bare Ru(0001) versus amorphous SiO2 with 4.1 OH per nm², initial uptake of MoCl5 after the inhibitor butanal (100 Pa; a layer with a one-molecule gap in each cell wherever it stays), precursor at 10 Pa
functional: transition-state theory on r²SCAN+rVV10 (no better than guessing on published processes)
remark: this method missed its lab check on sticking probabilities; first steps on ideal surfaces, not a film's selectivity; one patch of a glass that a learned potential made; the slab has a lower form; this approach missed its lab check on selectivity; uptake on Ru(0001) may be too high; uptake on SiO2 may be too low
log10 of the uptake rate on Ru(0001) over that on SiO2 (250 °C): 1.0
log10 of the uptake rate on Ru(0001) over that on SiO2 (400 °C): 1.8
log10 of the uptake rate on Ru(0001) over that on SiO2 (550 °C): 2.2